Computed values

crystal, symmetry, case, theory, remark, result, expt.
Cs₃KPd₂H₄, Amm2, -, DFT (PBEsol), -, shear modulus (VRH average) 5.14 GPa; Young's modulus (Voigt–Reuss–Hill average) 13.84 GPa; ν (Hill average) 0.345; aggregate compressional wave velocity VP 2.212 km/s; aggregate shear-wave velocity VS 1.076 km/s, -
Ga₄SbN₃, P6₃mc, -, DFT (r2SCAN), -, crystal density 6.126 g/cm3; mean distance to the closest neighbouring atom 2.070 Å; a-axis length 7.030 Å; unit-cell parameter c 5.607 Å; average distance from the N site to its 4 nearest neighbors 2.037 Å, -
SrCoSb, P6₃/mmc, -, rVV10, doubtful: it includes the strain energy of another functional's geometry, E_form -0.3 eV atom⁻¹, -
MgCdScN, P2/m, -, hybrid DFT (HSE06), -, DOS within ~0.4 eV of EF 0.365 states/eV per atom, -
Ca₄PtAg, C2/c, "+2.4% biaxial strain in the (001) plane, other dimensions held", PET-OMat-S (machine-learned potential), -, energy relative to the unstrained structure 6.806 meV per atom; mean in-plane normal stress in the tension-positive convention 1.413 GPa, -
NbSe2Cl2, -, sheet, HLE17, -, CBM depth below vacuum 5.5 eV, -
Li14Mn2O9, P-3, +1% biaxial strain in the (0001) plane, SCAN+rVV10, -, maximum site-projected spin moment 4.293 Bohr magnetons, -
In₂Al₂NAs₃, P3m1, -, DFT (r2SCAN), -, R at 589 nm 29.05 %; refractive index at 589 nm 3.303; k at 589 nm 0.328; refractive index at 193 nm 1.536; k at 193 nm 2.544, -
Ti2ZrRuN4, P-6m2, at 9 GPa, HSE12, -, DOS within ~0.2 eV of EF 0.461 states/eV per atom, -
Sr₂YO₃F, P4/nmm, -, hybrid DFT (HSE06), -, E_form -3.3 eV atom⁻¹, -
6H-carborundum, P6₃mc, -, DFT (PBEsol), -, conduction-band effective mass 0.49 m_0, electron mass = 0.69 m_e (6H)
FeSb₂O₆, P4₂/mnm, -, hybrid DFT (HSE06), -, magnetization M 0.4 μB/atom, -